Simulation summary

ωB97X gives GaAl2P2As (space group P3m1) a calculated band gap Eg of 6.61 eV. DFT-PBEsol predicts that BaAlCu2 (space group R3m, no. 160) has a volume per atom of 22.5 Å^3/atom.